DFT results

Formula & Space group & Case & Method & Result \\
\hline
CuPt-type In$_{0.5}$Al$_{0.5}$P (11-20) surface & - & 4.0 Å thick film & r²SCAN+SOC & E$_{vac}$ − E$_{CBM}$ 3.62 eV \\
Al3 Cu2 (001) surface & Immm, No. 71 & 20.8 Å thick film & LDA & calculated bandgap energy 0.00 eV \\